Calculated properties

Compound; Symmetry; System; Method; Remark; Result
Cu₂MgSnS₄; P3̄m1, trigonal; under 4 GPa; CHGNet 0.3.0 (machine-learned potential); -; V/N 20.6 Å³/atom
KLaZr₂O₆; I4̄2m, tetragonal; (100) in-plane biaxial strain of +1.5%; MACE-MPA-0 (machine-learned potential); -; V/N 14.5 Å³/atom
MoWO6; P4mm; -1.2% uniaxial strain along [110]; GLLB-SC; doubtful: the cells may differ in a second way, such as a distortion that only some of them made, so their differences needn't come from the stated change; CBM effective mass 0.38 mₑ
Hf4Si3Ge; Cmmm; -; PET-OMAD-S (machine-learned potential); -; "G_VRH 33.38 GPa; polycrystalline Young's modulus (Hill) 91.98 GPa"
TiMo₃CN₃; P3m1, trigonal; (0001) in-plane biaxial strain of +0.8%; r2SCAN; -; out-of-plane strain normal to (0001) -0.365 %
Ni2OSe; R-3m; -; PET-OMat-S (machine-learned potential); -; softest optical mode frequency at q = 0 (negative if unstable) 132.1 cm^-1
W₂MnSi; Fm3̄m, cubic; -; PBE; not the ground state; calculated bandgap 0.00 eV
TiSi₃O₈; C2, monoclinic; -; PBEsol; doubtful; "unit cell dimension a 7.308 Å; unit cell dimension c 7.344 Å"
SrIr₂; Fd3̄m, cubic; -; PBE; -; V/N 19.4 Å³/atom
Zn₂SSe; P4̄m2, tetragonal; -; PBE+D3(BJ); -; CBM effective mass 0.14 mₑ
Mg₂GeCoO₄; R3m, rhombohedral; -; PBE; -; "density of states within about 0.2 eV of the Fermi energy 0.370 states/eV per atom; spin polarization near the Fermi level -99.98 %; maximum local spin moment 2.455 μ_B"
GeSi₂; P3̄m1, trigonal; -; r2SCAN; -; hole effective mass (harmonic mean over directions) 0.182 mₑ